Formula; System; Theory; WBI between Al and the ligand's donor N; Lowest Al–OH2 Wiberg bond index; WBI_max(Al–OH₂)
aqueous [Al(NCS)(H2O)5]²⁺; "octahedral, singlet, ligand bound by 1 N; ligand, in any protonation state: thiocyanate"; ωB97M-V/SMD//B3LYP-D4 with no outer waters; 0.50; 0.35; 0.37